crystal  system  functional  remark  result
gas-phase dissociative ionization e⁻ + SiCl(NMe2)2 → SiCl(NMe2)⁺ + NMe2 + 2 e⁻  -  CCSD(T)//ωB97X-D3(BJ)  not checked against measurements  thermochemical threshold energy at 0 K 10.55 eV
dissociation of adsorbed CH3NC into adsorbed CH2NC and H on the Al/Ru-terminated RuAl(110) surface  -  rev-vdW-DF2  not checked against measurements  reaction energy (each species adsorbed separately) 0.28 eV
Mn_4 on TiN(111):O, with O in all sites of the next N layer  not reacted with the substrate  PBEsol  the same calculation in r2SCAN+rVV10 missed its lab check; an idealized termination  energy of the heaped or upright form less the flat-lying form 0.34 eV
baddeleyite (zirconia)  Cl on the O site complexed with Ga on the Zr site (Cl_{O}–Ga_{Zr}), charge -1, spin 1/2, on the O site with 3 Zr at a mean 2.09 Å, about C1 symmetry, nucleus: Ga with 5 O at 1.90 to 2.11 Å and 1 Cl at 2.34 Å, part of the defect, 4.63 Å from the atom with the most spin  r2SCAN on HSE06 geometries  this charge is never the stable one; the sign means little, as η is near 1  quadrupole coupling eQVzz/h of ⁶⁹Ga -14.2 MHz
clean (111) facet of bixbyite-structured In2O3  C atom (bonded to H and 2 C; one of 3 alike) of intact adsorbed pyridine, surface coverage 0.56 nm⁻²  r2SCAN ΔSCF on r2SCAN+rVV10 geometries  -  core-level C 1s binding energy (from the vacuum level of the adsorbate-free surface, calibrated to one measured line) 290.83 eV
AlN (P63mc) at a doping level of 1.3×10²¹ cm⁻³ (2.78% substitution of N by P)  regularly spaced neutral dopants, constrained to the pristine r2SCAN cell, no SO coupling  LAK on r2SCAN geometries  not checked against measurements; the valence band edge is ill-defined  calculated mean energy of the impurity band in the gap (above the valence band edge) 0.49 eV; calculated bottom of the impurity band in the gap (above the valence band edge) 0.15 eV; calculated top of the impurity band in the gap (above the valence band edge) 0.73 eV; filling of the impurity band in the gap 100 %; share on P of the impurity band in the gap 36 %; share on P's neighbors of the impurity band in the gap 14 %
aqueous-phase reaction Si(CH2CH2CF3)(OH)2-OSiH3 + HF breaking the Si-O bond (cluster model of a low-k film or silane monolayer)  3 extra explicit H2O, [etchant] = 1 M, associative pathway  ωB97M-V/SMD//B3LYP-D4  this method missed its lab check  Gibbs energy barrier at 25 °C (largest rise from the reactants or any minimum reached first) 62.0 kJ/mol; log10 of the Eyring rate per bond in s⁻¹ (25 °C, 1 mol/L of etchant) 1.9; log10 of the second-order Eyring rate constant per bond in L mol⁻¹ s⁻¹ (25 °C, dilute limit) 1.9
SiMe4 adsorbed on aminated monoclinic HfO2(001), with 3.8 bridging NH2 and 3.8 bridging OH per nm²  coverage 0.95 × 10¹⁴ cm⁻², molecular state  r2SCAN+rVV10  the surface is metastable, as it has a lower form  deformation energy of the surface 0.01 eV; deformation energy of the adsorbate 0.02 eV; interaction energy of the deformed adsorbate and surface -0.53 eV; nonlocal dispersion term of the adsorption energy -0.35 eV
entrance-channel complex of the gas-phase B(CH3)3 + CH3CH2OH → B(CH3)2(OCH2CH3) + CH4 protolysis  singlet spin state  ωB97X-D3(BJ)  -  entropy at 298 K and 1 bar relative to the separated reactants -168.8 J/(mol K); total Hirshfeld charge on the first reactant's atoms -0.31 e
zinc blende gallium arsenide  O on the As site complexed with Si on the As site (O_{As}–Si_{As}), charge -1, spin 1/2, about C1 symmetry, nucleus: O with 3 Ga at 1.98 to 2.04 Å, part of the defect, 3.05 Å from the atom with the most spin  HSE06  this charge is never the stable one  isotropic ¹⁷O hyperfine coupling a -121 MHz; axial ¹⁷O hyperfine coupling b (A∥ = a + 2b) -6.22 MHz; quadrupole coupling eQVzz/h of ¹⁷O 7.05 MHz; field-gradient asymmetry η 0.13; net spin on the atom (in its Voronoi cell) 0.083 electrons; net s spin on the atom (in its PAW sphere) 0.013 electrons
elementary step SiH4(ads) + Br(ads) → SiH3(ads) + HBr(ads) on Si-terminated Mo3Si(110) at a precoverage of 7.4 Br nm⁻²  supercell area of 1.35 nm²  optB88-vdW//rev-vdW-DF2  the same calculation in rev-vdW-DF2 missed its lab check on clean surfaces' barriers; the barrier may be too high, as the path starts above the reactants' lowest state; the layer rearranges into a higher form than its reference, and a lower one may exist; only an estimate, as no saddle converged  activation barrier from the separately adsorbed reactants 3.59 eV
gaseous SbEt2  name: diethylantimony  G0W0@ωB97X-D3(BJ)//ωB97X-D3(BJ)  not checked against measurements  binding energy of occupied level 7 (counted from the highest, with levels of like energy grouped) 14.0 eV; binding energy of occupied level 8 (counted from the highest, with levels of like energy grouped) 14.4 eV; binding energy of occupied level 9 (counted from the highest, with levels of like energy grouped) 15.1 eV; binding energy of occupied level 10 (counted from the highest, with levels of like energy grouped) 15.6 eV; binding energy of occupied level 11 (counted from the highest, with levels of like energy grouped) 16.1 eV; binding energy of occupied level 12 (counted from the highest, with levels of like energy grouped) 16.7 eV
amorphous multicomponent oxide with In, Ga and Zn cations in a mole ratio of 1:2:1  Ga atom (bonded to 4 O; to 5 O without the defect; 2.33 Å from the defect) at an O vacancy (charge 0; the missing O was bonded to 1 In and 3 Ga; nearest metals Ga at 1.4 Å, In at 2.0 Å, Ga at 2.3 Å, Ga at 2.6 Å and Ga at 3.5 Å)  LAK on r2SCAN geometries  such values missed their lab check; a learned potential made the glass  quadrupole coupling C_Q of ⁷¹Ga -7.6 MHz
reaction Co(CO)3(NO)* → Co(CO)3* + NO* on Si-terminated CoSi2(111) whose surface already holds 5.4 CH3 per nm²  supercell area of 1.12 nm²  rev-vdW-DF2  the surface itself rearranges  Co-N distance in the transition state (breaking bond) 2.66 Å; magnitude of the transition state's imaginary frequency (rigid slab) 46 cm-1; net Bader charge on the adsorbate in the transition state -1.85 e; zero-point correction to the forward barrier -0.02 eV
orthorhombic antimony trisulfide  Be on the Sb site (Be_{Sb}), 4c Wyckoff site, 6 S neighbors at an average of 2.84 Å, chemical potentials referenced to the elemental phases (Δμi = 0)  rev-vdW-DF2 with HSE06 band edges  not checked against measurements  formation energy with Fermi level in mid gap -0.61 eV; most stable charge with Fermi level in mid gap -1 e
4H-silicon carbide  B on the Si site complexed with Mg on the Si site (B_{Si}–Mg_{Si}), 4H polytype, charge +1, spin 1, on the quasi-cubic site of Si and the quasi-cubic site of Si, about C1 symmetry, nucleus: C with 3 Si at 1.86 to 1.87 Å and 1 Mg at 2.19 Å, 3.37 Å from the atom with the most spin  HSE06  -  isotropic ¹³C hyperfine coupling a 23.4 MHz; axial ¹³C hyperfine coupling b (A∥ = a + 2b) 20.3 MHz; net spin on the atom (in its Voronoi cell) 0.436 electrons; net s spin on the atom (in its PAW sphere) 0.014 electrons; net p spin on the atom (in its PAW sphere) 0.234 electrons